Formula & Space group & Theory & Result \\
\hline
Cu$_{2}$Au$_{5}$Al & Pbam & r²SCAN & abs(C$_{Q}$) for Al 3.20 MHz; frequency of the uppermost Al NQR line 0.890 MHz \\
Ba$_{2}$Ti$_{2}$Fe$_{2}$As$_{4}$O & I4/mmm & r²SCAN & abs(C$_{Q}$) for Ti 45.5 MHz; frequency of the uppermost Ti NQR line 9.72 MHz; EFG tensor eigenvalue V$_{zz}$ for Fe 2.21 ×10²¹ V/m²; electric field gradient asymmetry η at the iron nucleus 0.90; EFG tensor eigenvalue V$_{zz}$ for O -0.65 ×10²¹ V/m²; electric field gradient asymmetry η at the oxygen nucleus 0.09 \\
LiRuBr$_{6}$ & C2/m & r2SCAN+rVV10 & abs(C$_{Q}$) for Ru 31.7 MHz; frequency of the uppermost Ru NQR line 9.01 MHz \\
In$_{2}$AsP & P$\bar{4}$m2 & r2SCAN+rVV10 & abs(C$_{Q}$) for As 9.99 MHz; frequency of the uppermost As NQR line 4.99 MHz; EFG tensor eigenvalue V$_{zz}$ for P -0.59 ×10²¹ V/m²; electric field gradient asymmetry η at the phosphorus nucleus 0.00 \\
NaCa$_{2}$BiCl$_{8}$ & P2/m & r2SCAN+rVV10 & abs(C$_{Q}$) for Ca 0.832 MHz; frequency of the uppermost Ca NQR line 0.177 MHz; EFG tensor eigenvalue V$_{zz}$ for Bi 14.2 ×10²¹ V/m²; electric field gradient asymmetry η at the bismuth nucleus 0.15; abs(C$_{Q}$) for Bi 145 MHz; frequency of the uppermost Bi NQR line 24.1 MHz \\
Rb4K3LiBr8 & R-3m & r2SCAN+rVV10 & abs(C$_{Q}$) for Li 0.0095 MHz; frequency of the uppermost Li NQR line 0.0048 MHz \\
HfZr2InB & P4/mmm & r²SCAN & abs(C$_{Q}$) for Zr 106 MHz; frequency of the uppermost Zr NQR line 31.9 MHz; EFG tensor eigenvalue V$_{zz}$ for In -1.05 ×10²¹ V/m²; electric field gradient asymmetry η at the indium nucleus 0.00; abs(C$_{Q}$) for In 19.6 MHz; frequency of the uppermost In NQR line 3.26 MHz \\
Ba$_{2}$Sr$_{2}$Bi$_{2}$S & I4/mmm & r2SCAN+rVV10 & abs(C$_{Q}$) for Sr 84.2 MHz; frequency of the uppermost Sr NQR line 14.0 MHz; EFG tensor eigenvalue V$_{zz}$ for Bi -19.8 ×10²¹ V/m²; electric field gradient asymmetry η at the bismuth nucleus 0.00; abs(C$_{Q}$) for Bi 202 MHz; frequency of the uppermost Bi NQR line 33.6 MHz \\
Ba2Cu4GaGe3 & P-4m2 & r²SCAN & abs(C$_{Q}$) for Ga 24.4 MHz; frequency of the uppermost Ga NQR line 12.2 MHz \\
LaCu$_{2}$GeN & Cmcm & r²SCAN & abs(C$_{Q}$) for Cu 23.1 MHz; frequency of the uppermost Cu NQR line 11.7 MHz; EFG tensor eigenvalue V$_{zz}$ for Ge -4.11 ×10²¹ V/m²; electric field gradient asymmetry η at the germanium nucleus 0.02; abs(C$_{Q}$) for Ge 19.5 MHz; frequency of the uppermost Ge NQR line 3.25 MHz \\
NaLuS$_{2}$ & R$\bar{3}$m & r²SCAN & abs(C$_{Q}$) for Lu 217 MHz; frequency of the uppermost Lu NQR line 46.5 MHz; EFG tensor eigenvalue V$_{zz}$ for S -0.11 ×10²¹ V/m²; electric field gradient asymmetry η at the sulfur nucleus 0.00; abs(C$_{Q}$) for S 0.184 MHz; frequency of the uppermost S NQR line 0.092 MHz \\
BaLa2CrN4 & Cmcm & r²SCAN & abs(C$_{Q}$) for La 17.8 MHz; frequency of the uppermost La NQR line 3.80 MHz; EFG tensor eigenvalue V$_{zz}$ for Cr -4.66 ×10²¹ V/m²; electric field gradient asymmetry η at the chromium nucleus 0.44; abs(C$_{Q}$) for Cr 16.9 MHz; frequency of the uppermost Cr NQR line 8.72 MHz \\
Rb$_{2}$LiSrCl$_{5}$ & Cmc2$_{1}$ & r2SCAN+rVV10 & abs(C$_{Q}$) for Sr 27.7 MHz; frequency of the uppermost Sr NQR line 4.43 MHz \\
TiV$_{14}$Cr & Cmmm & r²SCAN & abs(C$_{Q}$) for Cr 0.903 MHz; frequency of the uppermost Cr NQR line 0.453 MHz \\
Mn2Pd9Zn & P4/mmm & r²SCAN & abs(C$_{Q}$) for Zn 0.173 MHz; frequency of the uppermost Zn NQR line 0.052 MHz \\
Sc$_{4}$NIBr$_{4}$ & C2/m & r2SCAN+rVV10 & abs(C$_{Q}$) for I 554 MHz; frequency of the uppermost I NQR line 153 MHz \\